First-principles data

Compound	Symmetry	Case	Theory	Remark	Volume [Å³/atom]
HfZr<sub>2</sub>TaN<sub>4</sub>	No. 156	-	N12	-	11
Ba<sub>3</sub>Sn<sub>2</sub>O<sub>7</sub>	No. 65	(001) biaxial strain, ε = -1%	MACE-MPA-0+D3(BJ) (machine-learned potential)	-	16
ScInAl<sub>2</sub>N<sub>4</sub>	No. 115	at 15 gigapascals	DFT (LDA)	-	11
Be<sub>3</sub>ZnSe<sub>4</sub>	No. 215	at 2.5 gigapascals	DFT-r2SCAN	-	18
B<sub>2</sub>PAs	No. 122	-	PET-MAD-S 1.6 (machine-learned potential)	-	13
Rb<sub>2</sub>MnPbS<sub>4</sub>	No. 121	-	SevenNet-l3i5 (machine-learned potential)	not the ground state; doubtful: this method may have relaxed the cell to another structure than the given one	29
WVZrSnS<sub>8</sub>	No. 2	-	DFT-HSE06	-	22
SbSeBr	No. 186	-	DFT (LDA)	-	28